Simulation summary

Calculations on COS adsorbed on the clean, buckled-dimer Si(100)-p(2×2) surface (adsorbed as the whole molecule, 0.85 per square nanometre) with r²SCAN+rVV10 (remark: partly dissociated, with a bond stretched by over 18%) yield a minimum S-Si distance between adsorbate S and surface Si of 2.18 Å, a minimum C-Si distance between adsorbate C and surface Si of 1.95 Å, a largest S-C bond length change upon adsorption of 0.307 Å and a largest C-O bond length change upon adsorption of 0.030 Å.